Computed values

formula  symmetry  system  method  remark  result
LiGeBO4  I-4  promethium at the lithium position, in the growth regime where the defect forms most readily  r²SCAN with HSE06 band edges  further charges may be stable  formation energy with Fermi level at valence band top (charge +2) -4.17 eV; formation energy with Fermi level at valence band top (charge +1) 0.69 eV; formation energy with Fermi level at valence band top (charge 0) 4.67 eV
(11-20) In3GaO6 surface  R-3  top layer In, then O  r2SCAN meta-GGA  -  outer atoms move out from slab middle (In) -0.63 Å
ZnTe  F-43m  Al on Zn's site next to P on Te's site  HSE06 hybrid DFT  -  net spin moment (charge 0) 0 μB
(112) KPdPS4 surface  P42/mnm  top layer S, then a half layer of P and 2 S, from the bulk band edges  r²SCAN+rVV10  -  ionization energy 5.70 eV
(0001) BaNi3V2O8(OH)2 surface  R-3m  top layer a half layer of BaO2, then H  r²SCAN+U  -  outer atoms move out from slab middle (O) -0.06 Å; outer atoms move out from slab middle (Ba) -0.38 Å
rutile tin dioxide  P42/mnm  nitrogen at the oxygen position  HSE06 hybrid DFT  N_O(+5) can rearrange into a lower defect; N_O(+5) may not be converged; the host may rearrange around N_O(+5); shallow levels aren't counted  highest stable charge 5 e
α-bismuth oxide  P21/c  neutral oxygen monovacancy, 4e (0.23, 0.53, 0.99), O-rich environment  r2SCAN meta-GGA  -  unrelaxed formation energy 3.64 eV; change of net moment 0.0 μB
Hf6CN2  P-31m  -  r2SCAN meta-GGA  -  states at Fermi level with spin-orbit coupling 0.82 per eV per atom; cohesive energy with spin-orbit coupling 7.09 eV/atom